formula & space group & system & theory & result \\
\hline
ZrTa$_{3}$S$_{8}$ & Pmma & - & vdW-DF-cx & ρ 6.37 g cm⁻³; ΔE vs. competing phases 68 meV atom⁻¹; electronic density of states at the Fermi level N(E$_{F}$) 0.73 per eV per atom \\
zinc thioindate & Fd$\bar{3}$m & temperature: 300 & Boltzmann equation in PET-MAD, on a structure that the potential relaxed and DFT didn't & Tr(κ$_{L}$)/3 at 300 K (BTE, ML interatomic potential) 6.69 W/m·K; lattice thermal conductivity along the most conductive direction at 300 K from the Boltzmann transport equation with a machine-learned potential 6.69 W/m·K; smallest eigenvalue of κ$_{lat}$ (ML potential, phonon BTE, T = 300 K) 6.69 W/m·K; max-to-min anisotropy ratio of the phonon thermal conductivity at 300 K from BTE calculations with a machine-learned force field 1.00; directionally averaged lattice thermal conductivity κ$_{L}$ of the isotopically pure crystal at 300 K from the phonon BTE with an ML potential 6.71 W/m·K; average phonon broadening relative to mode frequency at 300 K from the BTE with a machine-learning force field 2.60 % \\
Nb$_{5}$C$_{4}$N & P$\bar{6}$m2 & - & r²SCAN & volume 11 A^3/atom \\
Cd$_{2}$Si$_{3}$Se$_{4}$S$_{4}$ & P$\bar{4}$ & - & HSE06 & theoretical minimum vertical gap between the valence and conduction bands 3.42 eV \\
Mg$_{4}$RhPd$_{6}$As$_{6}$ & Im$\bar{3}$m & - & r²SCAN & ρ 7.67 g cm⁻³; ΔE vs. competing phases 27 meV atom⁻¹; cohesive energy 3.76 eV atom⁻¹; electronic density of states at the Fermi level N(E$_{F}$) 0.34 per eV per atom \\
K$_{2}$TaSbO$_{6}$ & Fm$\bar{3}$m & - & r²SCAN & formation energy from the elements -2.3 eV atom⁻¹ \\
Cd$_{2}$GeSiAs$_{4}$ & I$\bar{4}$ & wavelength: 850, thickness: 800, diameter: 10, bias: 2.8, gap: HSE06, bands: hse06 & HSE06, with r2SCAN's spin-orbit correction & theoretical bandgap of the photodiode absorber 0.97 eV \\
Ti$_{3}$MoC$_{3}$ & Cmcm & - & r2SCAN+rVV10 & ρ 5.84 g cm⁻³; ΔE vs. competing phases 84 meV atom⁻¹; cohesive energy 7.04 eV atom⁻¹; electronic density of states at the Fermi level N(E$_{F}$) 0.28 per eV per atom \\
GaIrSe$_{3}$ & C2/m & - & TASK & theoretical direct–fundamental bandgap difference (TASK) 0.12 eV \\
K$_{3}$Sn(B$_{12}$Br$_{12}$)Br$_{3}$ & R3 & - & HSE06 & theoretical minimum vertical gap between the valence and conduction bands 3.45 eV; theoretical electronic band gap E$_{g}$ with SOC included 3.31 eV \\
Ni5O7 & C2/m & - & r2SCAN+U & bulk modulus K 141 GPa \\
LiSi7B6 & Cmce & - & r²SCAN & rigidity modulus 84 GPa; E-modulus 201 GPa \\
NaPbBiSe3 & Imm2 & - & HSE06 & theoretical minimum vertical gap between the valence and conduction bands 0.68 eV \\
Li$_{3}$MgGeP$_{3}$ & C222$_{1}$ & - & r²SCAN & theoretical minimum vertical gap between the valence and conduction bands 1.64 eV \\
Ag$_{3}$SF$_{2}$ & Immm & - & r²SCAN & ρ 6.84 g cm⁻³; ΔE vs. competing phases -13 meV atom⁻¹; electronic density of states at the Fermi level N(E$_{F}$) 0.30 per eV per atom \\
matlockite-type calcium hydride bromide & - & - & the Bethe-Salpeter equation (on r2SCAN's bands) & S$_{1}$ exciton binding energy (BSE) 0.523 eV; offset above S$_{1}$ of the lowest singlet exciton that is not optically dark 44 meV; ΔE$_{ST}$ 447.1 meV \\